Nb$_{2}$FeBa$_{3}$O$_{9}$ (P$\bar{3}$m1) by DFT-r2SCAN -> volume per atom 14 Å³/atom
Al$_{4}$Ga$_{2}$Sb$_{3}$As$_{3}$ (Cm) by DFT-PBEsol -> volume per atom 26 Å³/atom
Zn$_{2}$Be$_{4}$Se$_{5}$Te (P3m1), +1% isotropic strain within the (0001) plane by PET-OMAD-S (machine-learned potential) -> volume per atom 20 Å³/atom
Cd$_{2}$Sn$_{2}$SeTe$_{3}$ (P3m1) by rev-vdW-DF2 -> volume per atom 38 Å³/atom